1. GaAgSc<sub>2</sub> in No. 225: MACE-MPA-0 (machine-learned potential) (remark: without LO-TO splitting) top optical phonon 189 cm-1
2. RbCsGeBr<sub>4</sub> in No. 107, under biaxial strain of +1% in the (110) plane: DFT-PBEsol (remark: without LO-TO splitting) top optical phonon 126 cm-1